1. ordered CdS<sub>0.5</sub>Se<sub>0.5</sub>(11-20) surface (R-3m, no. 166), 5.9 Å thick layer: DFT (PBEsol) vacuum work function 5.0 eV
2. ordered GaP<sub>0.5</sub>As<sub>0.5</sub> (Pmn2<sub>1</sub>, no. 31), substitutional C on the P site, 1/8 substitution: r2SCAN meta-GGA lattice parameter a 3.882 Å, cell length b 7.790 Å, lattice parameter c 5.498 Å, mean dopant-site bond length (CN = 4) 2.025 Å, ΔV/V (per-atom volumes) -3.099 %
3. indium monochloride (InCl) (Cmcm, no. 63), (001) slab, 20.3 Å thick layer: r2SCAN meta-GGA average nearest-neighbor distance ⟨d<sub>NN</sub>⟩ 2.807 Å, distance between the top and bottom atomic planes of the slab 17.50 Å, closest atom–atom distance 2.713 Å
4. Hf6CoBi2 (P-62m): MACE-MPA-0 (machine-learned potential) volume 21 Å^3/atom
5. PdNiGeSi (Pm, no. 6): r2SCAN meta-GGA N(E) within ~0.4 eV of E<sub>F</sub> 0.272 states/eV per atom
6. NiTi(010) surface (P2<sub>1</sub>/m, no. 11), 6.0 Å thick layer: r²SCAN+rVV10 vacuum work function 4.3 eV
7. AuAgIn(110) surface (F-43m, no. 216), 11.3 Å thick layer: DFT (PBEsol) E<sub>surf</sub> 0.8 J m⁻²
8. TiMo<sub>3</sub>CN<sub>3</sub> (P3m1, no. 156), substitutional B on the N site (site 2 of 6), x_B = 5.56%: r2SCAN meta-GGA N(E) within ~0.4 eV of E<sub>F</sub> 0.408 states/eV per atom
9. TaSiC<sub>2</sub>(11-20) surface (P3m1, no. 156), 8.0 Å thick layer: r2SCAN meta-GGA EA 4.1 eV
10. tantalum(V) oxide (Ta<sub>2</sub>O<sub>5</sub>) (Cmmm, no. 65), (010) slab, 13.1 Å thick layer: MACE-MPA-0 (machine-learned potential) E<sub>surf</sub> 0.7 J m⁻²
11. H4MnO2BrCl (Cm): HSEsol (remark: not the ground state) total magnetic moment per atom 0.6 μ_B/atom
12. In<sub>2</sub>ScGaO<sub>6</sub> (R3, no. 146): PBEsol0 theoretical energy band gap 4.7 eV